{"formula": "methylated amorphous SiO2 as a model for SiOCH, with 2.8 Si–CH3 nm⁻² and 1.4 OH nm⁻²", "case": "reaction O-H* + MoO2Br2 → O-MoO2Br* + HBr, cell footprint 1.45 nm², gas pressure set to 10 Pa", "xc": "transition-state theory on rev-vdW-DF2//r²SCAN+rVV10", "remark": "this method missed its lab check on sticking probabilities; one patch of a glass that a learned potential made; the slab may have a lower form", "Arrhenius activation energy of the surface reaction starting from the adsorbed state at 250 °C [eV]": 0.75, "log10 of the forward rate constant from the adsorbed state (s⁻¹) at 250 °C": 5.1, "common logarithm of the rate coefficient for the reverse process (per second) at 250 °C": 7.0, "log10 of the reaction probability at 250 °C": -7.4}